DFT results

an O vacancy with added H near the interface of amorphous Al2O3 on amorphous InGaZnO4, 6.6 Å into the amorphous InGaZnO4 from interface 2 by HISS (remark: one site in one model; a metastable level in HSE06; the passivant doesn't stay bonded at the defect; includes a wider rearrangement of the stack; the same calculation in HSE06 missed its lab check) → (+2/+1) charge transition level above the a-InGaZnO4 VBM 2.09 eV
interstitial O near the interface of amorphous SiO2 on amorphous InGaZnO4, 6.2 Å into the amorphous InGaZnO4 from interface 2, bonded to 1 In + 1 O + 1 Zn at charge +2, bonded to 2 Ga + 1 In + 1 Zn at charge -2 by HISS (remark: one site in one model; a metastable level in HSE06; the glass itself may hold the carrier; the defect moves or rebonds away from this site; the same calculation in HSE06 missed its lab check) → (0/-1) charge transition level above the a-InGaZnO4 VBM 3.07 eV
H_i point defect near the interface of a-HfO2 on a-InGaZnO4, 0.3 Å into the amorphous HfO2 from interface 1, bonded to 1 O at charge +1, bonded to 1 In + 1 Zn at charge -1 by HISS (remark: one site in one model; one charge is only metastable; its depth differs with its charge; the same calculation in HSE06 missed its lab check) → (+1/-1) charge transition level above the a-InGaZnO4 VBM 4.14 eV